1. clean Ru(0001), etch step CHF3(g) → CHF2 (on 2 Ru) + F (on 1 Ru) (CHF3 breaking its C-F bond), surface unit cell of 1.01 nm²: r2SCAN+rVV10 (remark: its electronic state is in doubt) Bader atomic charge of the reacting ruthenium atom in the transition-state structure 0.26 e, Bader atomic charge of the reacting carbon atom in the transition-state structure 1.46 e, Bader atomic charge of the reacting fluorine atom in the transition-state structure -0.66 e